Simulation summary

crystal & case & theory & remark & result \\
\hline
amorphous SiO2 with 4.1 OH/nm² & reaction O-[C2H6ClSi]* + MoO2Cl2 → O-MoOCl2(O[C2H6ClSi])* at a full inhibitor layer of dichlorodimethylsilane (bound by SiMe2Cl2 + H* → SiC2H6Cl* + HCl; 2.8 per nm²), less one molecule per cell,, cell footprint 1.45 nm² & rev-vdW-DF2//r²SCAN+rVV10 & not checked against measurements; an unconfirmed saddle; one patch of a glass that a learned potential made; the slab has a lower form & apparent activation energy relative to the separated reactants 1.36 eV; transition-state energy relative to the adsorbed state 1.87 eV \\
clean Ru(0001) & reaction HfCp(NMe2)3 → C11H22HfN3* + H* (by C-H scission; HfCp(NMe2)3 = (cyclopentadienyl)tris(dimethylamido)hafnium) at a full inhibitor layer of C6H6 (bound by C6H6 → C6H6*; 2.5 per nm²), cell footprint 1.57 nm² & optB88-vdW//r²SCAN+rVV10 & not checked against measurements; the inhibitors move aside, over an unknown barrier & apparent activation energy relative to the separated reactants 0.57 eV; transition-state energy relative to the adsorbed state 1.52 eV; increase in TS energy caused by the inhibitor, relative to the uninhibited surface, each at its best site 2.74 eV \\
amorphous Si3N4 surface with 4.3 NH2 nm⁻² and 4.3 NH nm⁻² & reaction N-H* + HfCp(NMe2)3 → N-Hf(C5H5)(NMe2)2* + HNMe2 (HfCp(NMe2)3 = (cyclopentadienyl)tris(dimethylamido)hafnium) at a full inhibitor layer of acetic acid (bound by AcOH + NH2* → C2H3O2* + NH3; 4.3 per nm²), less one molecule per cell,, cell footprint 1.16 nm² & ωB97M-V//r²SCAN+rVV10 & not checked against measurements; its edge-sharing tetrahedra may be unusually reactive; one patch of a glass that a learned potential made; the slab has a lower form & apparent activation energy relative to the separated reactants 0.31 eV; transition-state energy relative to the adsorbed state 1.42 eV; increase in TS energy caused by the inhibitor, relative to the uninhibited surface, each at its best site 0.86 eV; reaction energy to the adsorbed products, relative to the separated reactants -0.59 eV; E(separated products) − E(separated reactants) -1.13 eV \\